Compound & Symmetry & Method & Result \\
\hline
tetragonal Ca1 Mg8 & I4/mmm & r2SCAN meta-GGA & heat of formation 0.00 eV per atom \\
monoclinic C14H12BrNO2 & Pc & r2SCAN+rVV10 & N 2p PDOS per atom integrated over occupied states 3.4; normalized first moment of the occupied N 2p projected density of states about the VBM -4.34 eV; Br 4p PDOS per atom integrated over occupied states 5.0; normalized first moment of the occupied Br 4p projected density of states about the VBM -3.21 eV \\
tetragonal Al3 La2 Pd4 Si1 & P-4m2 & r2SCAN meta-GGA & heat of formation -0.89 eV per atom \\
monoclinic La2 Na1 O6 W1 & P21/c & r2SCAN+U & net spin moment 0.00 μB per atom \\
monoclinic Ba1 Np3 O12 Tl2 & C2/m & r2SCAN+U & V_zz at the Tl nucleus -8.75 ×10²¹ V/m²; EFG asymmetry parameter η at the Tl site 0.48; V_zz at the Ba nucleus 3.78 ×10²¹ V/m²; EFG asymmetry parameter η at the Ba site 0.90; Ba NQCC (absolute value) 21.6 MHz; highest NQR transition frequency for Ba 12.2 MHz \\
Y2PtSb & Amm2 & r2SCAN+rVV10 & ε″ (interband, 0.5 eV) 13; ε″ (interband, 0.75 eV) 16; ε″ (interband, 1 eV) 12; ε″ (interband, 1.25 eV) 13; ε″ (interband, 1.5 eV) 12; ε″ (interband, 2 eV) 16 \\
orthorhombic B2 Ni1 W1 & Pnma & r2SCAN meta-GGA & W 5d projected DOS at the Fermi level (states/eV per W atom) 0.43; Ni 3d projected DOS at the Fermi level (states/eV per Ni atom) 0.31; B 2p projected DOS at the Fermi level (states/eV per B atom) 0.054 \\
TlH2SCl & Pmma & r2SCAN+rVV10 & Tl 6s PDOS per atom integrated over occupied states 2.0; normalized first moment of the occupied Tl 6s projected density of states about the VBM -3.58 eV; Tl 6p PDOS per atom integrated over occupied states 0.7; H 1s PDOS per atom integrated over occupied states 0.6; normalized first moment of the occupied H 1s projected density of states about the VBM -5.62 eV; S 3p PDOS per atom integrated over occupied states 4.4 \\
tetragonal Ba2 F1 O3 Sc1 & I4mm & r2SCAN meta-GGA & K/G 2.05; longitudinal sound velocity v_L 5.32 km/s; shear wave velocity 2.89 km/s; average sound velocity 3.23 km/s; T_Debye 376 K; κ_ph,min 0.95 W/mK \\
cubic Ge1 In7 Ir1 O8 & F-43m & GW (G₀W₀@r2SCAN) & calculated minimum direct band gap 1.57 eV; VBM quasiparticle weight Z 0.77; Z(CBM) 0.81; calculated band gap including spin-orbit coupling 1.47 eV; calculated spin-orbit-corrected direct band-gap energy 1.47 eV \\
monoclinic As3 Ge2 Te1 Y6 & C2/m & r2SCAN+rVV10 & nearest-neighbour bond length d(Y–As) 2.83 Å; nearest-neighbour bond length d(Y–Ge) 2.92 Å; nearest-neighbour bond length d(Y–Te) 3.05 Å \\
orthorhombic Cu4 S1 Se5 & Pmmn & r2SCAN meta-GGA & heat of formation -0.11 eV per atom \\
monoclinic Br3 Ga1 Li1 Na1 & P21/m & r2SCAN with spin–orbit coupling & valence-band spin splitting 0.00 meV; valence-band linear Rashba/Dresselhaus spin-splitting coefficient 0.00 eV Å; conduction-electron spin splitting 0.00 meV; linear spin-splitting coefficient of the conduction band 0.00 eV Å \\
rhombohedral F12 Fr2 Mo3 Na1 & R-3m & r2SCAN+U & V_zz at the Fr nucleus 2.47 ×10²¹ V/m²; EFG asymmetry parameter η at the Fr site 0.00; V_zz at the Na nucleus 0.53 ×10²¹ V/m²; EFG asymmetry parameter η at the Na site 0.00; Na NQCC (absolute value) 1.33 MHz; highest NQR transition frequency for Na 0.667 MHz \\
monoclinic C12H14B2F8N2 & P21/c & r2SCAN+rVV10 shifted to the HSE06 gap & threshold energy for direct absorption of 1 per micrometer 4.03 eV; calculated E_onset − E_g 0.00 eV; threshold energy for direct absorption of 10 per micrometer 4.04 eV; direct contribution to the absorption coefficient at 589 nm 0.00 per μm; ideal solar cell efficiency for a 0.5 μm thick absorber with direct absorption only 0.0 % \\
orthorhombic Au6 Cr1 Ga1 & Fmmm & r2SCAN meta-GGA & Bader volume averaged over Cr sites 10.9 Å^3; Bader volume averaged over Au sites 18.8 Å^3; Bader volume averaged over Ga sites 12.7 Å^3 \\